{"compound": "ZrMoN2", "space_group": "No. 123", "method": "PBEsol", "volume [Å³/atom]": 10.8}
{"compound": "Zr2WHfSi4", "space_group": "No. 6", "method": "LDA", "volume [Å³/atom]": 15.9}
{"compound": "scotlandite (PbSO3)", "system": "+2% strain along [001], no Poisson relaxation", "method": "PBEsol", "computed smallest direct gap [eV]": 3.183}
{"compound": "ordered W0.5Mo0.5Si2", "space_group": "No. 12", "system": "biaxial ε_∥ = +2.25%, (001) plane", "method": "LDA", "computed band gap [eV]": 0.00}